Formula	Case	Method	Remark	Penetration of the Fermi level into the valence band [eV]	Energy difference between the conduction band edge and the Fermi level (Ec − EF) [eV]
GaSb (F-43m) with Be on 6.25% of the Ga sites (1.1×10²¹ cm⁻³)	periodic array of neutral dopants, at the undoped r2SCAN+rVV10 lattice, no spin-orbit coupling	DFT (r2SCAN)	not checked against measurements	0.380	0.970